Computed values

r2SCAN predicts that Mo5Si3 (space group I4/mcm) (W5Si3-type structure, in tension along [100], other stresses relaxed) has a true stress at 1% tensile strain of 3.49 GPa, a true stress at 2.5% tensile strain of 8.12 GPa, a true stress at 5% tensile strain of 14.3 GPa, a true stress at 7.5% tensile strain of 18.8 GPa, a true stress at 10% tensile strain of 21.9 GPa and a true stress at 12.5% tensile strain of 23.6 GPa.
r²SCAN on HSE06 geometries predicts that a vacancy–Ta defect pair (V_O–Ta_Zr) in baddeleyite (ZrO2) (charge 0, spin 1/2, on the O site with 4 Zr at a mean 2.21 Å, about C1 symmetry, nucleus: Zr with 7 O at 2.05 to 2.27 Å, 3.42 Å from the atom with the most spin) has a Voronoi atomic spin population ρ of 0.010 electrons.
optB88-vdW//rev-vdW-DF2 predicts that Si3H8* scission to SiH3SiH2SiH2* + H* on Si-terminated IrSi (011) (axis convention b < a < c) precovered by 8.9 Cl nm⁻² (in-plane cell area 1.57 nm²) (remark: the same calculation in rev-vdW-DF2 missed its lab check on clean surfaces' barriers; the saddle has no imaginary mode on a rigid slab; DFT didn't follow the whole path) has an Ea from the adsorbed reactant of 0.39 eV and a reverse barrier referenced to the products adsorbed separately of 1.30 eV.
ωB97M-V/SMD//B3LYP-D4 predicts that the second transition state in the aqueous cleavage of the Ge-O bond of Ge(GeH3)(OH)2-OGeH3 (a cluster model of germanium's native oxide) by F⁻ (3 further explicit waters, etchant at 1 mol/L, associative path; at this point: Ge-O breaks) has a Ge(central)–O(leaving) Wiberg index of 0.10, an intrinsic atomic orbital partial charge on the central germanium atom of 1.38 e and a q_IAO(leaving O) of -0.97 e.
r²SCAN with HSE06 band edges predicts that a Pt atom occupying a Ti lattice site (Pt_Ti) in tetragonal BaTiO3 (space group P4mm) (each chemical potential set to the energy per atom of the pure element) (remark: the perfect host is probably unstable at 0 K; not checked against measurements) has a midgap formation energy of 8.47 eV and a thermodynamically stable charge state at EF = E_VBM + Eg/2 of 0.00 e.
PBEsol gives the band of the O-H stretch of OH bonded to Si (one mode per cell) at the reacting site after the step Ta-O-H* + HfCl4 → Ta-O-HfCl3* + HCl (earlier: TaCl5 binds at O-H and loses Cl as HCl, then H2O replaces the grafted group's Cl with OH, releasing HCl (four times)) on α-cristobalite SiO2(101) surface with 4.9 single silanol groups per nm² (in-plane cell area of 1.6 nm²) (remark: such values missed their lab check in r2SCAN+rVV10; the product may have lower forms) a harmonic wavenumber of 3643 cm-1.
HSE06 on r²SCAN geometries predicts that an O atom (bonded to 1 Ga and 3 Zn; 3.09 Å from the defect) at an O vacancy holding one H (charge +1; as H on metal; the missing O was bonded to 1 Ga and 2 Zn; nearest metals Zn at 1.6 Å, Zn at 1.9 Å, Ga at 2.8 Å, Ga at 3.2 Å and Ga at 3.4 Å) in amorphous ternary oxide containing gallium and zinc in a mole ratio of 1 to 1 (remark: such values missed their lab check; a learned potential made the glass; includes a lasting rearrangement of the glass) has a ¹⁷O C_Q of -2.48 MHz.
r²SCAN ΔSCF on r²SCAN+rVV10 geometries gives an N atom (in C2H6N; bonded to 2 C, and to Ti of the surface) of the adsorbed product of the step W(NtBu)2(NMe2)2 → W(NtBu)2(NMe2)* + NMe2* on clean TiN(100) (surface coverage 0.86 nm⁻²) (remark: not checked against measurements; the product may have lower forms) a core-level N 1s binding-energy shift (relative to N bonded to 2 C and W in gaseous W(NtBu)2(NMe2)2, after adding the adsorbate-free surface's work function) of -2.76 eV, an initial-state part of the N 1s shift (relative to N bonded to 2 C and W in gaseous W(NtBu)2(NMe2)2, after adding the adsorbate-free surface's work function) of -0.92 eV and a final-state (screening) part of the N 1s shift (relative to N bonded to 2 C and W in gaseous W(NtBu)2(NMe2)2, after adding the adsorbate-free surface's work function) of -1.84 eV.
optB86b-vdW on r²SCAN geometries gives Os on Mo's site in Mo3Si (space group Pm-3n) (rich limits set by the pure elements or spontaneous vacancies, ignoring other compounds) (remark: not checked against measurements) a dissolution energy of Os from bulk Os (Mo-rich) of 0.90 eV and a dissolution energy of Os from bulk Os (Si-rich) of 0.49 eV.
ωB97X-D3(BJ) gives the abstraction reaction IrH(CO)4 + O → Ir(CO)4 + OH in the gas phase a r(Ir–H) of the reacting bond in the first reactant of 1.62 angstrom, a Mayer bond order (MBO) of the reactive Ir–H bond in the first reactant of 0.76 and an Ir Hirshfeld charge (first reactant) of -0.02 e.
r²SCAN molecular dynamics gives the recoil ejection of Al from the surface of initially bare Al(100), then modified (added F: 12.6 per nm²) (kick along the outward normal to the Al atom, which has 6 Al-F and 2 Al-Al bonds to the surface and lies 1.16 Å below the highest atom, 1.27 nm² cell at 0 K, one trajectory after a recoil of 13.11 eV) a kinetic energy of Al along the surface normal at t = 62.16 fs of 2.52 eV, a kinetic energy of Al along the surface normal at t = 73.31 fs of 1.91 eV, a kinetic energy of Al along the surface normal at t = 89.49 fs of 1.16 eV, a kinetic energy of Al along the surface normal at t = 108.47 fs of 0.83 eV and a kinetic energy of Al along the surface normal at t = 131.36 fs of 0.61 eV.
HSE06 predicts that fluorine substituting for oxygen in amorphous indium gallium zinc oxide (In:Ga:Zn = 1:1:4) (O site originally coordinated by Ga (1.82 Å) and two Zn (1.89 and 1.92 Å)) (remark: a learned potential made the glass; not checked against measurements; one site in one model) has a Fermi level, counted upwards from the conduction band minimum, at which the ion takes two electrons and parts into a neutral O vacancy and a distant ion (charge +1) of 0.44 eV.